- HgZn4S4Se (Cm), neutral S vacancy (site 2 of 4), 30-atom cell, from the pure elements: HSE06 (remark: doubtful: it includes the strain energy of another functional's geometry) formation energy 1.01 eV
- cobalt nickel silicide Co₃NiSi₂ (Pmn2₁), neutral point defect V_Si (next to 8 Co and 2 Ni), 24 atoms/cell: r2SCAN mean outward shift of the defect site's first shell of neighbours -0.045 Å, largest shift of a host atom 0.189 Å
- In3Ga3SeTe5 (Cm): PET-OMAD-S+D3(BJ) (machine-learned potential) formation energy -0.27 eV/atom
- rubidium gallium phosphide RbGaP (C2/m), (010) facet, 9.9-Å-thick slab: HSE06 ionization energy 2.50 eV
- VWPt₆ intermetallic (P6̄m2), neutral point defect Hᵢ, 24 atoms/cell: HSE06 density of states within about 0.4 eV of the Fermi level 0.380 states/eV per atom
- Pb₅Se₂Te₃(100) surface (Immm), 6.7-Å-thick slab: WC (remark: doubtful: the cells may differ in a second way, such as a distortion that only some of them made, so their differences needn't come from the stated change) electron affinity 4.17 eV
- Al4Te3SSe2 (Cm): PBEsol hole mass (harmonic mean over directions) 0.307 m_e, highest zone-centre vibration of the computed cell 447.3 cm⁻¹, energy of mixing from Al2S2Se and Al2Te2Se in the I41md structure 7.328 meV/atom
- Tl2ReCl2Br4 (C2/m), (110) surface, 17.2 Å film: HSE06 (remark: not the ground state) theoretical band gap 2.37 eV